First-principles data

| formula | symmetry | case | functional | remark | result |
|---|---|---|---|---|---|
| B-ditantalum pentoxide | #15 | point defect Auᵢ | DD-RSH-CAM | a lower state may be missing; spin-orbit coupling matters here, and is left out; less sure for a partly filled d or f shell; an unsure finite-size correction; this method missed its lab check | transition level (5+/3+) above Ev 1.64 eV; transition level (5+/3+) below Ec 4.02 eV |
| ScAl7N8 | Cm | interstitial Mg, an ordered alloy | HSE06 | a lower state may be missing; the carriers may be the host's own; the host's gap may be too narrow; this method missed its lab check | double donor level (2+/+) above Ev 4.64 eV; double donor level (2+/+) below Ec 0.74 eV |
| alpha-calcium difluoride | - | point defect S_F | DD-RSH-CAM | the host's gap may be too wide; this method missed its lab check | transition level (3+/+) above Ev 5.32 eV; transition level (3+/+) below Ec 8.02 eV; donor level (+/0) above Ev 6.58 eV; donor level (+/0) below Ec 6.76 eV; acceptor level (0/-) above Ev 7.58 eV; acceptor level (0/-) below Ec 5.76 eV |
| wurtzite GaN | P63mc | As on N's site next to As on N's site, in its lowest form at each charge | HSE06 | not checked against measurements | donor level (+/0) above Ev 1.35 eV; d(ET − EV)/dp, +1/0 level 7 meV/GPa; pressure coefficient of the energy separation from the (+1/0) level up to the CBM 31 meV/GPa |